Calculated properties

| compound | space group | theory | energy of mixing from K2Na2SeTe and Cs2Na2SeTe in the P4mm structure [meV/atom] |
|---|---|---|---|
| CsKNa2SeTe | P4mm | mBEEF | 9.708 |